At the TASK level, Ti<sub>Pb</sub> in clausthalite (PbSe) (sublattice concentration 1/16) (remark: doubtful) shows a net spin magnetization integrated over the cell of 1.995 μB and a highest spin magnetic moment among all atomic sites of 1.429 μB. According to PBEsol, neutral F<sub>i</sub> in tetragonal CaAgAsO<sub>4</sub> (space group I-4, #82) (calculated in a cell of 28 atoms) has a net spin magnetization integrated over the cell of 1.001 μB and a highest spin magnetic moment among all atomic sites of 0.310 μB. At the r²SCAN level, Bi<sub>Sn</sub> in orthorhombic K<sub>2</sub>CdSn (space group Cmcm, #63) (sublattice concentration 1/8) (remark: doubtful) shows a net spin magnetization integrated over the cell of 0.247 μB and a highest spin magnetic moment among all atomic sites of 0.014 μB. According to r²SCAN, Ge<sub>C</sub> in rhombohedral RbCrC<sub>2</sub>O<sub>6</sub> (space group R-3, #148) (sublattice concentration 1/8) has a net spin magnetization integrated over the cell of 12 μB and a highest spin magnetic moment among all atomic sites of 2.622 μB. At the r²SCAN level, P substituting for S in Rb2Cu2TiS4 (space group P42/mcm) (6.25% P) shows a net spin magnetization integrated over the cell of 1.002 μB and a highest spin magnetic moment among all atomic sites of 0.213 μB. According to HSE06+D3(BJ), Al substituting for Se in β-InSe (space group P63/mmc) (1 in 16) (remark: doubtful) has a net spin magnetization integrated over the cell of 1 μB and a highest spin magnetic moment among all atomic sites of 0.099 μB. According to HSE06, neutral H<sub>i</sub> in orthorhombic In<sub>5</sub>Al<sub>2</sub>PAs<sub>6</sub> (space group Imm2, #44) (calculated in a cell of 28 atoms) (remark: doubtful) has a net spin magnetization integrated over the cell of 0.251 μB and a highest spin magnetic moment among all atomic sites of 0.041 μB. According to HSE06, neutral V<sub>Sc</sub> (site 2 of 2) in monoclinic YSc<sub>4</sub>In<sub>3</sub>N<sub>8</sub> (space group P2/m, #10) (calculated in a cell of 32 atoms) (remark: doubtful) has a net spin magnetization integrated over the cell of 3 μB.